| Crystal | Symmetry | Method | Formation energy from the elements [eV atom⁻¹] |
|---|---|---|---|
| Zn8N4H3F | #21 | PET-MAD-S 1.6 (machine-learned potential) | -0.18 |